Simulation summary

Compound & Symmetry & Theory & Lowest optical phonon at the zone centre (negative if imaginary) [cm⁻¹] \\
\hline
SrMgAu2Si2 & P-3m1 & PET-OMat-S (machine-learned potential) & 46.37 \\